We ran GGA-PBEsol on the RP-type layered perovskite Sr4Zr3O10 (sp. gr. P21/c, zero applied stress) (remark: not checked against measurements; the Ruddlesden-Popper cell can't hold tilts that may lower it) and found that its min. optical phonon freq. at Γ (34 atoms/cell, no NAC) is 66 cm-1 and its frequency of the highest zone-center optical mode (34 atoms per cell, no LO/TO splitting) is 770 cm-1. When Hf0.5Zr0.5O2 (polar orthorhombic Pca2₁) doped with Pb on 6.25% of the cation sublattice and charge-balanced by vacancies on 3.12% of O sites (σ = 0, Hf15Zr15Pb2O62 SQS (one configuration), homogeneous P reversal through Pbcm, O anions traversing the metal planes) is calculated with GGA-PBEsol (remark: not checked against measurements), the polarization switching barrier is 131.7 meV per formula unit, the relative energy of the reversed state (initial state = 0, dopants not redistributed) is 1.1 meV per formula unit and the spontaneous polarisation along c, taken as half the switched charge is 63.4 μC cm⁻².